Simulation summary

Sr5Sb3F(001) surface (I4/mcm, No. 140), half a plane of SbF termination above 2 Sr by r²SCAN+rVV10 → E_SS − E_V (filled surface states) 0.11 eV, depth of empty surface states below the conduction band minimum 0.22 eV, mean of the two principal surface stresses (tension positive) -0.9 N/m
InNbO4(010) surface (C2/m, No. 12), InNbO4 termination above InNbO4 by r²SCAN → E_SS − E_V (filled surface states) 0.47 eV, depth of empty surface states below the conduction band minimum 0.22 eV, mean of the two principal surface stresses (tension positive) 2.1 N/m
K2BeF4(001) surface (Pnma, No. 62), K termination above 2 F by r²SCAN → E_SS − E_V (filled surface states) 0.15 eV, mean of the two principal surface stresses (tension positive) 0.1 N/m
β-AgAlO2(010) surface, O termination above AgAl by r²SCAN → E_SS − E_V (filled surface states) 0.41 eV, mean of the two principal surface stresses (tension positive) -0.2 N/m
Ca3Sn2O7 (Cmc21), (100) surface, ending in O over Ca by r²SCAN → E_SS − E_V (filled surface states) 0.26 eV, mean of the two principal surface stresses (tension positive) 0.7 N/m
ullmannite-type IrSbSe (P213), (100) surface, ending in SbSe over 2 Ir by r²SCAN → E_SS − E_V (filled surface states) 0.47 eV, depth of empty surface states below the conduction band minimum 0.48 eV, mean of the two principal surface stresses (tension positive) -0.1 N/m
aragonite-type SrCO3(100) surface, CO3 termination above 2 Sr by r²SCAN → E_SS − E_V (filled surface states) 0.55 eV, mean of the two principal surface stresses (tension positive) 0.2 N/m
MgVO3(010) surface (Cmcm, No. 63), O termination above MgV by r²SCAN+U → E_SS − E_V (filled surface states) 0.40 eV, mean of the two principal surface stresses (tension positive) -1.1 N/m
alpha-Fe2O3(01-12) surface (R-3c, No. 167), O termination above Fe by r²SCAN+U → E_SS − E_V (filled surface states) 0.18 eV, mean of the two principal surface stresses (tension positive) 0.4 N/m
Ca2VO4(111) surface (Pbam, No. 55), 2 O termination above CaO by r²SCAN+U → E_SS − E_V (filled surface states) 0.75 eV, mean of the two principal surface stresses (tension positive) -0.1 N/m
Ba2CaO2F2 (I4/mmm), (101) surface, ending in CaO over F and, on the other side, ending in F over Ba by r²SCAN → E_SS − E_V (filled surface states) 0.19 eV, mean direction-averaged surface stress (tensile positive) 0.3 N/m
Y2GeO5(001) surface (C2/c, No. 15), Y termination above O by r²SCAN → E_SS − E_V (filled surface states) 0.15 eV, depth of empty surface states below the conduction band minimum 0.12 eV, mean of the two principal surface stresses (tension positive) -0.2 N/m
Ba2TiS4(010) surface (P2_1/m, No. 11), S termination above Ba2TiS2 by r²SCAN+rVV10 → E_SS − E_V (filled surface states) 0.17 eV, mean of the two principal surface stresses (tension positive) 0.1 N/m
CaMgP2O7(100) surface (P-1, No. 2), O termination above O by r²SCAN → E_SS − E_V (filled surface states) 0.80 eV, mean of the two principal surface stresses (tension positive) 1.2 N/m
Ca3Ni2O7(110) surface (Cmc2_1, No. 36), O (out of CaO) termination above Ca (out of CaO) and O by r²SCAN → E_SS − E_V (filled surface states) 0.11 eV, mean of the two principal surface stresses (tension positive) 0.8 N/m
C16H12CdN10S2 (P-1), (011) surface, ending in H over CH by r²SCAN+rVV10 → E_SS − E_V (filled surface states) 0.14 eV, depth of empty surface states below the conduction band minimum 0.21 eV, mean of the two principal surface stresses (tension positive) 0.0 N/m
double perovskite NaCa2IO6(010) surface, O termination above O by r²SCAN → E_SS − E_V (filled surface states) 0.62 eV, mean of the two principal surface stresses (tension positive) -0.3 N/m
C3H6KO7P(101) surface (P2_12_12_1, No. 19), H (out of KH) termination above H (out of HC), HO2 (out of KHO3), KO (out of KHO3), O, C (out of HC), P, C, H, K (out of KH) and H by r²SCAN+rVV10 → E_SS − E_V (filled surface states) 0.17 eV, mean of the two principal surface stresses (tension positive) -0.2 N/m
Y4N2Te2Se(001) surface (C2/m, No. 12), Te termination above Y by r²SCAN → E_SS − E_V (filled surface states) 0.30 eV, mean of the two principal surface stresses (tension positive) -1.0 N/m
CaCu2O4 (I41/a), (101) surface, ending in half a plane of Cu over Ca by r²SCAN → E_SS − E_V (filled surface states) 0.69 eV, mean of the two principal surface stresses (tension positive) -0.1 N/m
melilite-type Pr2Be2GeO7(100) surface, O termination above Pr by r²SCAN (remark: 4f levels left out) → E_SS − E_V (filled surface states) 0.15 eV, depth of empty surface states below the conduction band minimum 0.41 eV, mean of the two principal surface stresses (tension positive) -0.8 N/m
Mn2SnS4 (Cmmm), (110) surface, ending in half a plane of MnSn over 2 S by r²SCAN → E_SS − E_V (filled surface states) 0.31 eV, depth of empty surface states below the conduction band minimum 0.14 eV, mean of the two principal surface stresses (tension positive) -0.2 N/m
Gd2W4O15 (P-1), (001) surface, ending in 2 O over 2 W by r²SCAN → E_SS − E_V (filled surface states) 0.47 eV, mean of the two principal surface stresses (tension positive) 1.6 N/m
BiAl(BO3)2(10-1) surface (C2, No. 5), O termination above O and O by r²SCAN → E_SS − E_V (filled surface states) 0.69 eV, mean of the two principal surface stresses (tension positive) -0.5 N/m